DFT results

Calculations on a (010) film of BaSr2FeO5 (about 12 Å thick (on the ordered crystal's own axes)) with PBEsol yield a calculated bandgap energy of 0.00 eV.
Calculations on I substituting for S (next to 2 Ac, 1 La and 3 Rb) in Rb2AcLaS4 (P2/m) (1 in 16) with r2SCAN yield a calculated widest band gap in the vicinity of the Fermi level of 3.026 eV and a calculated highest occupied to lowest unoccupied eigenvalue gap of 0.000 eV.